Compound	Symmetry	Case	Functional	Remark	γ_surf [J/m2]	lab value
ordered Cd0.5Zn0.5S (11-20) surface	R3m	film thickness 5.9 Å	Stillinger-Weber (force field)	-	1.02	-
ordered W0.5Mo0.5Si2 (100) surface	Cmmm	film thickness 9.1 Å	DFT-PBEsol	-	2.49	-
nickel germanide (NiGe)	R-3m	(11-20) face, film thickness 5.6 Å	DFT-PBEsol	-	1.05	-
tetragonal gamma-lithium aluminate (001) surface	-	film thickness 7.8 Å	PET-MAD-S 1.6+D3(BJ) (machine-learned potential)	-	2.05	-
HfWN2 (11-20) surface	P-6m2	film thickness 8.9 Å	SevenNet-l3i5 (machine-learned potential)	-	1.35	-
alpha-MoSi2	I4/mmm	(001) surface, 11.7 Å film	DFT-PBEsol	-	2.62	-
rutile hafnium oxide (001) surface	-	film thickness 8.0 Å	WC	doubtful: it includes the strain energy of another functional's geometry	2.20	-
In2PAs	R3m	(11-20) surface, 4.3 Å film	DFT (LDA)	doubtful: it includes the strain energy of another functional's geometry	0.60	-
ordered ZnSe0.5Te0.5 (11-20) surface	P3m1	film thickness 6.3 Å	r2SCAN+D3(BJ)	doubtful: it includes the strain energy of another functional's geometry	0.43	-
Pt3Ag2	C2/m	(001) surface, 4.5 Å film	PET-MAD-S 1.6 (machine-learned potential)	-	1.34	-
In2GaN3 (100) surface	I-4m2	film thickness 3.4 Å	DFT-PBE	-	0.81	-
ordered InSe0.5S0.5 (100) surface	Pmn21	film thickness 8.1 Å	DFT-PBEsol	-	0.26	-
TaNb2HfC3 (11-20) surface	R3m	film thickness 4.8 Å	DFT-PBE	-	2.98	-
MgAu2PbSn2 (11-20) surface	R3m	film thickness 6.9 Å	DFT-PBEsol	-	0.71	-
ordered Mg0.5Zn0.5Se (11-20) surface	P3m1	film thickness 4.1 Å	revPBE+D3	doubtful: it includes the strain energy of another functional's geometry	0.56	-
CoCu (11-20) surface	P-6m2	film thickness 3.7 Å	MEAM (force field)	-	1.71	-
GeSi2C2Sn	Cm	(010) surface, 3.5 Å film	DFT-PBE	-	0.74	-
Sr2HfZrO6 (100) surface	I4/m	film thickness 5.7 Å	MACE-MPA-0+D3(BJ) (machine-learned potential)	-	1.26	-
rhombohedral bismuth (11-20) surface	R-3m	film thickness 11.5 Å	PET-MAD-S 1.6 (machine-learned potential)	-	0.51	Bi (phase not stated): mean surface energy 0.55 J/m² (523 K, approximate value)
CuPt-ordered In0.5Ga0.5Sb (11-20) surface	R3m	film thickness 8.9 Å	vdW-DF-cx	doubtful: it includes the strain energy of another functional's geometry	0.52	-
AuCuSn2	P-3m1	(10-10) surface, 3.7 Å film	PET-OMAD-S (machine-learned potential)	-	0.66	-
molybdenum tetraboride (MoB4)	Immm	(110) face, film thickness 7.6 Å	DFT-PBE	doubtful: it includes the strain energy of another functional's geometry	2.00	-
Sr2Ca2Bi2O (100) surface	Imm2	film thickness 4.8 Å	DFT-PBEsol	-	0.60	-
B2 TiRu (110) surface	Pm-3m	film thickness 6.5 Å	r2SCAN+rVV10	doubtful: it includes the strain energy of another functional's geometry	3.10	-